Simulation summary

r2SCAN run on Ti2RhZn (P4/mmm) finished: distance between the nearest titanium and rhodium atoms = 2.69 angstrom, distance between the nearest titanium and zinc atoms = 2.69 angstrom
r2SCAN run on V4WMo3 (Pmmm) finished: compression modulus = 242 GPa
r2SCAN+rVV10 run on TlPu₂I₆ (P-31m, No. 162) finished: cell volume per atom = 45.5 A^3/atom
r2SCAN run on Li3AmP2 (P-3m1) finished: CIELAB lightness L* = 56, CIE a* = 6, b* (CIELAB color) = -4, CIELAB chroma C* = 7
r2SCAN+rVV10 run on Ge₃AsTe₄ (Imm2, No. 44) finished: enthalpy of formation = 0.03 eV atom⁻¹
r2SCAN+rVV10 run on LiTlTe₂ (I-42d, No. 122) finished: VB1–VB2 splitting = 0.00 eV
r2SCAN run on CaMgPtSn (Cmc2₁, No. 36) finished: cell volume per atom = 22.2 A^3/atom
r2SCAN+rVV10 run on HfSe₄Br₂Cl₄ (P-1, No. 2) finished: effective mass of holes in a direction inclined at 18° to [1−1−1] = 1.8 mₑ, mh at 15° to the (001) plane normal = 4.3 mₑ, effective mass of holes at 15° to the a-axis = 19 mₑ
r2SCAN run on PtAgAu₄ (Cmc2₁, No. 36) finished: CIELAB lightness L* = 82, CIE a* = 1, b* (CIELAB color) = 6, CIELAB chroma C* = 6
r2SCAN+U run on Tl2CuCo3F12 (P1) finished: conduction-band effective mass at 10° to the b direction = 40 mₑ
r2SCAN+rVV10 run on C16H11NO2 (P-1) finished: zz component of the N electric-field-gradient tensor in its principal axis system = -7.59 ×10²¹ V/m², ηQ(N) = 0.06, absolute value of eQV_zz/h at the nitrogen nucleus = 3.75 MHz, highest-frequency N NQR line = 2.87 MHz
r2SCAN run on Ba₃MgSn₂O₉ (P-3m1, No. 164) finished: density of states at the Fermi level = 0.47 per eV per atom